anatase TiO2 in I41/amd, vanadium (V, which isn't a vacancy) on Ti's site, charge -1, spin 1, about C2v symmetry by r2SCAN on HSE06 geometries -> total net spin on oxygen atoms 0.04 electrons, total net spin on titanium atoms 0.30 electrons, total net spin on vanadium atoms 1.66 electrons